* Bi2CaF12 (P-1): r2SCAN+rVV10 mean on site force constant (Ca) 143 N/m, mean on site force constant (Bi) 651 N/m, mean on site force constant (F) 131 N/m
* TlNdSe2 (R-3m): r2SCAN+rVV10 mean on site force constant (Tl) 25 N/m, mean on site force constant (Nd) 111 N/m, mean on site force constant (Se) 76 N/m